Q: What does r²SCAN+rVV10 shifted to the HSE06 gap give for tetragonal Al1 Na1 Te2 in I4/mcm?
A: The n⊥c (λ = 589 nm) is 2.77 and the refractive index along the c axis at 589 nm is 3.03.